Crystal	Symmetry	System	Theory	Isotropic part of the surface stress tensor (positive for tension) [N/m]
Ti3CuO	Cmcm	(130) surface, ending in Cu over 3 Ti	r2SCAN	2.1
tetragonal barium scandium oxide (Ba4Sc3O10)	I4/mmm	(001) surface, O-terminated, with Ba beneath	r2SCAN	1.1